Simulation summary

When Nb4W (I4/m) is calculated with HSE06 hybrid DFT (remark: doubtful: the k-mesh, or the interpolation on it, may be too coarse), the lowest zone-center optical phonon frequency (negative if imaginary) is 146.1 cm⁻¹.
When MgInGaO4 (R3m) is calculated with r2SCAN meta-GGA, the a-axis length is 3.342 Å, the c-axis lattice parameter is 25.29 Å, the density ρ is 5.555 g cm⁻³, the ⟨dNN⟩ is 1.986 Å, the shortest O–neighbor distance in the first coordination shell is 1.928 Å and the longest O–neighbour distance in the first coordination sphere is 2.189 Å.